compound  symmetry  method  remark  result
Sr2HfS4 (strontium hafnium sulfide)  No. 139  PBEsol+SOC  -  hole mass (harmonic mean over directions) 0.767 m_e
RbAgAu2Se2  C2/m  HLE16  -  hole mass (harmonic mean over directions) 0.850 m_e
CsCdTlF4 (cesium cadmium thallium fluoride)  No. 107  r2SCAN+D3(BJ)  -  hole mass (harmonic mean over directions) 1.954 m_e
Ca2PtO4  Imma  r2SCAN+rVV10  -  hole mass (harmonic mean over directions) 1.633 m_e
GaBP2  No. 115  optPBE-vdW  -  hole mass (harmonic mean over directions) 0.250 m_e; shear modulus (Hill average) 80.77 GPa; Young's modulus (Hill average) 193.0 GPa; elastic constant C11 217.5 GPa; elastic constant C12 28.25 GPa
Na2ZnSiTe4  No. 82  r²SCAN  -  hole mass (harmonic mean over directions) 0.456 m_e
Ag2CdZn3Al2S8  No. 1  GGA-PBEsol  -  hole mass (harmonic mean over directions) 0.604 m_e; shear modulus (Hill average) 25.21 GPa; Young's modulus (Hill average) 67.85 GPa; highest zone-centre vibration of the computed cell 442.0 cm⁻¹; Poisson's ratio (Hill average) 0.346; longitudinal speed of sound in a polycrystal 5.040 km/s
NaFeO6Br  P312  r²SCAN  -  hole mass (harmonic mean over directions) 1.446 m_e; largest spin moment on one atom 1.739 μB
Tl3CO3F  No. 176  SG4  -  hole mass (harmonic mean over directions) 2.092 m_e
MgNa2SnSSe3  Cm  BEEF-vdW  doubtful  hole mass (harmonic mean over directions) 1.230 m_e
Cd2ZnS2Te  No. 44  HSE06  doubtful  hole mass (harmonic mean over directions) 0.581 m_e
LiAg2NbSe4 (lithium silver niobium selenide)  No. 111  GGA-PBEsol  -  hole mass (harmonic mean over directions) 0.692 m_e; shear modulus (Hill average) 8.53 GPa; Young's modulus (Hill average) 22.15 GPa; elastic constant C11 55.41 GPa; elastic constant C12 9.45 GPa; elastic constant C13 4.35 GPa